First-principles data

Formula  Case  Functional  Remark  Result
bare NiAl(110)  Ti atom (in I3Ti; bonded to 3 I, and to Ni of the surface) of reacted TiI4 (split into I3Ti (on Ni) and I (on Al and Ni)), coverage 1.08 per nm²  r²SCAN+rVV10  other products may be lower  min. Ti-I bond distance 2.62 Å; largest bond length d(Ti–I) 2.65 Å; length of the Ti-Ni bond to the substrate 2.26 Å; height above the topmost non-hydrogen atom of the adsorbate-free surface 2.2 Å
pristine RuAl(110)  Ti atom (in I3Ti; bonded to 3 I, and to 2 Ru and 2 Al of the surface) of reacted TiI4 (split into I3Ti (on Al and Ru) and I (on Al and Ru)), coverage 1.00 per nm²  r²SCAN+rVV10  other products may be lower  min. Ti-I bond distance 2.91 Å; largest bond length d(Ti–I) 3.18 Å; length of the Ti-Ru bond to the substrate 2.37 Å; min. Ti-Al bond length (to surface) 2.81 Å; longest Ti–Al bond length to the surface 2.96 Å; height above the topmost non-hydrogen atom of the adsorbate-free surface 1.9 Å